First-principles data

1. ZrGeSb (space group P4/nmm): r2SCAN (remark: without LO-TO splitting) top optical phonon 213 cm⁻¹